Simulation summary

formula; space group; method; result
LaLuSe₃; Pnma, No. 62; HSE06 hybrid DFT; "computed least direct gap 1.20 eV; computed band gap with spin-orbit coupling 1.08 eV"
RuTeS; P21/c; HSE06 hybrid DFT; computed least direct gap 1.94 eV